Computed values

| Compound | Space group | Theory | Sizes of the largest moments within atomic spheres (Ni) [μB] | Sizes of the largest moments within atomic spheres (Rh) [μB] |
|---|---|---|---|---|
| Na$_{3}$NiRh$_{3}$O$_{8}$ | R-3m | HSE06 | 1.56 | 0.32 |